Simulation summary

Crystal; System; Functional; Remark; Result
(2×1) Si(100) with one fluorine atom chemisorbed on each atom of the surface dimers; "etch step (*Ge)(*Si)(*SiF)SiF + HF(g) → (*Ge)(*SiF)SiF2 + *SiH (HF breaking the Si-Si back bond; Ge in place of one of the site's Si neighbours), 1.18 nm² cell"; RPBE//r2SCAN+rVV10; not checked against measurements; "energy of adsorption before reaction (negative = favourable) -0.01 eV; energy of reaction (infinitely separated reactants to product) -0.31 eV"
α-cristobalite SiO2(101) surface with 4.9 single silanol groups/nm²; "reaction O-GaMe2* + O → O-GaMe(CH2)* + OH (hydrogen abstraction by a radical; following O-H* + GaMe3 → O-GaMe2* + CH4; the grafted Ga is bonded to one O and one OH of the surface), 1.63 nm² cell"; rev-vdW-DF2//r2SCAN+rVV10; "not checked against measurements; no other adsorption site was searched"; pre-reaction adsorption energy (negative = energetically favorable) -0.54 eV
clean Si(001)-(2×1) with a single subsurface Ga dopant atom just under the site; reaction SiH2Cl2(g) → SiHCl2* + H* (dissociative adsorption) at the two atoms of one dimer (bare Si and bare Si), 2.36 nm² cell; rev-vdW-DF2//r2SCAN+rVV10; not checked against measurements; "ΔE_ads before reaction (negative if bound) -0.32 eV; E_rxn (product vs. separated reactants) -2.23 eV"
bare TiO2(101) (anatase); reaction SiMe3(NMe2) → SiMe3* + NMe2* (dissociative adsorption), 1.16 nm² cell; ωB97M-V//r2SCAN+rVV10; not checked against measurements; "ΔE_ads before reaction (negative if bound) -1.32 eV; E_rxn (product vs. separated reactants) -1.36 eV"
hydroxylated α-Al2O3(0001), with 15.3 bridging OH per nm²; "reaction (O)2AlMe* + H2O → (O)2Al(OH)* + CH4 (co-reactant's ligand exchange; following O-H* + AlMe3 → O-AlMe2* + CH4 and then O-H* + O-AlMe2* → (O)2AlMe* + CH4; the grafted Al is bonded to one Al, two O and one OH of the surface), 1.37 nm² cell"; ωB97M-V//r2SCAN+rVV10; not checked against measurements; "ΔE_ads before reaction (negative if bound) -0.63 eV; reaction energy ΔE, separated reactants → separated products -0.85 eV; E(separated products, best site found) − E(separated reactants) -1.36 eV; pre-desorption reaction energy, from separated reactants to adsorbed products -1.03 eV; desorption energy of the gaseous product 0.18 eV"
bare β-Si3N4(0001); etch step CH2F2(g) → CH2F (on 1 N) + F (on 1 Si) (CH2F2 breaking its C-F bond), 1.50 nm² cell; rev-vdW-DF2//r2SCAN+rVV10; "not checked against measurements; the surface is metastable, as it has a lower form"; "energy of adsorption before reaction (negative = favourable) -0.94 eV; energy of reaction (infinitely separated reactants to product) -3.21 eV"
H-covered 4H-SiC(000-1); "reaction SiH4(g) + H* → SiH3* + H2(g) (exchange with a surface group; the molecule's Si atom gives one of its own H atoms to the leaving group, and takes the surface's) at a surface C atom, 0.98 nm² cell"; rev-vdW-DF2//r2SCAN+rVV10; not checked against measurements; "pre-reaction adsorption energy (negative = energetically favorable) -0.18 eV; overall reaction energy ΔE (isolated reactants → isolated products) -0.24 eV; pre-desorption reaction energy E_rxn (vs. separated reactants) -0.30 eV; desorption energy of the gas-phase product 0.05 eV"
fluorinated monoclinic HfO2(-111), with 18.3 F per nm²; ligand transfer F* + B(CH3)3 → CH3* + BF(CH3)2, which hands CH3 to a top Hf atom (originally bonded to 5 F and 3 O), 1.31 nm² cell; r2SCAN+rVV10; "not checked against measurements; the starting site has a lower form; the surface is metastable, as it has a lower form"; "adsorption energy of the reactant in the initial state, negative when bound -0.40 eV; overall reaction energy, separated reactants to separated products 0.76 eV; energy of the adsorbed product state with respect to the separated reactants 0.62 eV; product desorption energy 0.14 eV"
otherwise bare Ge(001)-2×1 surface with a full top layer of Si atoms; "reaction SiHCl3(g) → SiHCl2* + Cl* (dissociative adsorption; the two halves go to facing atoms of two dimer rows) at whichever two nearby dimer atoms give the lowest path (bare Si and bare Si), 2.56 nm² cell"; rev-vdW-DF2//r2SCAN+rVV10; not checked against measurements; "ΔE_ads before reaction (negative if bound) -0.42 eV; E_rxn (product vs. separated reactants) -1.67 eV; reaction energy ΔE, separated reactants → product, at the most favorable site found -2.20 eV"
bare rutile SnO2(110); ligand transfer O* + Hacac → O-H* + acac*, which hands acac to a top Sn atom (originally bonded to 5 O), 1.29 nm² cell; ωB97M-V//r2SCAN+rVV10; "not checked against measurements; sensitive to the slab's thickness"; "adsorption energy of the reactant in the initial state, negative when bound -2.36 eV; product energy with respect to the separated reactants -3.46 eV"
(110) CuCl; ligand transfer Cl* + H(Me2amd) → Me2amd* + HCl (Me2amd = N,N'-dimethylacetamidinate), which hands Me2amd to a top Cu atom (originally bonded to 3 Cl), 1.60 nm² cell; rev-vdW-DF2//r2SCAN+rVV10; "not checked against measurements; the whole slab distorted, so it may not be the real surface"; "adsorption energy of the reactant in the initial state, negative when bound -1.28 eV; energy of the adsorbed product state with respect to the separated reactants -0.05 eV; energy of reaction from isolated reactants to desorbed products, with the surface in its most stable structure found -0.09 eV"
bare Ge(111)-(2×2) surface with adatoms; "reaction Ge2H6(g) → GeH3* + GeH3* (dissociative adsorption; GeH3 goes to the Ge adatom and GeH3 to the Ge rest atom) at an adatom and the nearest rest atom (bare Ge and bare Ge), 1.66 nm² cell"; RPBE//r2SCAN+rVV10; not checked against measurements; "ΔE_ads before reaction (negative if bound) 0.22 eV; E_rxn (product vs. separated reactants) -0.58 eV"
zinc-blende ZnS(110), with one H2S for each top Zn, a third of them split into SH and H; etch step *Zn + *SH + HBr(g) → *Zn-Br + H2S(g) (HBr turning SH into H2S), 1.22 nm² cell; r2SCAN+rVV10; "not checked against measurements; the reference surface relaxed to a lower form"; "adsorption energy of the reactant in the initial state, negative when bound -0.40 eV; overall reaction energy, separated reactants to separated products -0.57 eV; best-site net reaction energy including product desorption, relative to the separated reactants -0.59 eV"